Computed values

[r²SCAN ΔSCF on r²SCAN+rVV10 geometries] clean a-InGaZnO4 slab, surface Zn atom (bonded to 3 O, and to N of the adsorbate; 1.6 Å below the adsorbate-free surface's top heavy atom) beside intact adsorbed NH3, areal coverage of 0.86 per square nanometer (remark: its lab check passed, but had no case like this; one small patch, and a learned potential made the glass; its calibration, in a metal, may not carry over): binding energy E_b of the zinc 2p3/2 level with respect to the vacuum level of the surface without adsorbates (calibrated to one measured line) = 1027.52 eV